We ran r²SCAN on HgLa3O (space group #221) and found that its modulus of rigidity (G) is 35 GPa and its Young's modulus is 91 GPa.

When lanthanum dititanate pyrochlore is calculated with r²SCAN, the modulus of rigidity (G) is 94 GPa and the Young's modulus is 243 GPa.

When YPd5Al2 (space group I4/mmm) is calculated with r²SCAN, the modulus of rigidity (G) is 64 GPa and the Young's modulus is 167 GPa.

When WScC2 (space group #141) is calculated with r²SCAN, the modulus of rigidity (G) is 203 GPa and the Young's modulus is 490 GPa.